Formula  Symmetry  System  Theory  Remark  Result
rock-salt LaN  Fm-3m  at 6 GPa  HSE  doubtful: the result may have an error that comes from the set-up or the analysis  calculated energy band gap 0.56 eV
PbGe6S2Se5  No. 12  -  vdW-DF2  doubtful: it includes the strain energy of another functional's geometry  formation energy from the elements -0.20 eV/atom
Mg2PdAl  No. 123  -  r²SCAN  -  lowest Γ-point phonon frequency excluding acoustic modes (imaginary reported as negative) 107.5 1/cm
Cs2AuAs  No. 63  -  GGA-PBEsol  -  volume 35.3 A^3/atom
SiH4  I-43m  -0.8% biaxial strain in the (111) plane  r²SCAN+rVV10  doubtful  conduction-band effective mass 0.84 m_e
tricalcium dinitride  No. 194  -  TASK  -  mh* (harmonic average over directions) 1.714 m_e; optical transition energy (median) 6.148 eV
Lu4ScCd5  No. 123  -  PET-OMat-S (machine-learned potential)  -  volume 24.2 A^3/atom
RuMn  P4/mmm  -  GGA-PBEsol  -  formation energy from the elements 0.05 eV/atom
ordered Ta0.5Nb0.5S2  No. 164  biaxially strained by +1% in the (0001) plane  HSE06+D3(BJ)  -  N(E) within ~0.4 eV of EF 0.575 states/eV per atom; total energy per atom referenced to zero strain 2.978 meV atom⁻¹; average in-plane stress (tensile positive) 2.752 GPa
Ga3Al2As2Sb3  I-4m2  -  TASK  -  conduction-band effective mass 0.10 m_e
ordered Si0.5Ge0.5  No. 187  -  GGA-PBEsol  -  theoretical density 3.937 g/cm3; mean NN distance 2.379 Å; cell length a 3.902 Å; unit-cell edge length c 6.443 Å; average nearest-neighbor distance at the 4-coordinate Si site 2.386 Å
Ba2Sr2Se3Te  I4/mmm  at 2 GPa  HSE  -  calculated Eg^dir 2.541 eV; mh* (harmonic average over directions) 0.410 m_e
Sc2Bi2Sb2Te9  Cm  -  rev-vdW-DF2  -  volume 32.8 A^3/atom
Hf2TaS5Te  No. 156  biaxially strained by +1.6% in the (0001) plane  r²SCAN  -  N(E) within ~0.2 eV of EF 0.359 states/eV per atom
BeSe  P-3m1  -  HSE06+D3  -  volume 18.4 A^3/atom
Ge7Si5  Pm  -  MS-PBEl  -  volume 21.7 A^3/atom